Simulation summary

r2SCAN predicts that intermetallic Ru2PtGa4 [I4/mmm] has a quadrupole coupling size (Ga) of 39.2 MHz and a highest NQR line (Ga) of 20.2 MHz.